Compound & System & Theory & Remark & Electric quadrupole interaction constant C_Q(⁶⁷Zn) [MHz] & Quadrupole asymmetry parameter η \\
\hline
indium zinc oxide (amorphous, 1 In per 5 Zn) & Zn atom (bonded to 3 O; to 4 O without the defect; 2.65 Å from the defect) at an O vacancy (charge +2; the missing O was bonded to 4 Zn; nearest metals Zn at 2.1 Å, Zn at 2.5 Å, Zn at 2.6 Å, Zn at 2.7 Å and Zn at 3.7 Å) & r²SCAN & such values missed their lab check; a learned potential made the glass; includes a lasting rearrangement of the glass & 48.7 & 0.13 \\